DFT results

r2SCAN+U run on BaNiO₂ in Fdd2 finished: largest atomic magnetic moment = 1.60 Bohr magnetons, magnetization = 0.00 T, energetic preference for ferromagnetism over the lowest-lying alternative ordering = -10 meV per magnetic atom
HSE06 run on Nd₂(O₂)₃ in P6/m (remark: 4f levels left out) finished: computed lowest direct bandgap = 4.73 eV